DFT results

Ga4InAs3Sb2 (R3m)
functional: PBEsol
ΔHf: -0.18 eV atom⁻¹

NbSn2 (Fddd)
functional: PBEsol
ΔHf: -0.21 eV atom⁻¹

SbGa3P2As2 (R3m)
functional: r2SCAN-L
remark: doubtful: it includes the strain energy of another functional's geometry
ΔHf: -0.18 eV atom⁻¹

MnMg2PN4 (Fmm2)
functional: HSE06
remark: doubtful: it includes the strain energy of another functional's geometry
ΔHf: -0.71 eV atom⁻¹